Computed values

NbRhCo2 in P4/mmm; PBEsol; formation enthalpy: -0.30 eV atom⁻¹
TaHf3C in Pm-3m, cubic; r2SCAN+D3(BJ)+SOC; formation enthalpy: -0.28 eV atom⁻¹
TiHfOS in P-3m1, trigonal; PBEsol; formation enthalpy: -1.88 eV atom⁻¹
NaCsS in P6_3/mmc, hexagonal; PET-OMAD-S (machine-learned potential); formation enthalpy: -1.04 eV atom⁻¹
La2Mg in Cmcm, orthorhombic; HSE06; formation enthalpy: -0.11 eV atom⁻¹
Al2Cu2Pt in Cm, monoclinic; PBEsol; formation enthalpy: -0.52 eV atom⁻¹
W3MoO12 in Cm, monoclinic; HSE06; formation enthalpy: -2.06 eV atom⁻¹
TiWS3Te in P3m1, trigonal; r2SCAN+D3(BJ); formation enthalpy: -0.96 eV atom⁻¹
Ca2HgPb in Fm-3m; r2SCAN-L; formation enthalpy: -0.61 eV atom⁻¹
Al2SbAs in P-4m2, tetragonal, periodic 3/3 multilayer; PET-OMat-S (machine-learned potential); formation enthalpy: -0.29 eV atom⁻¹
NiPdGe in P4/nmm, tetragonal; BEEF-vdW; formation enthalpy: -0.43 eV atom⁻¹
Al2Ga3N4P in Cm, monoclinic; PBEsol; formation enthalpy: -0.75 eV atom⁻¹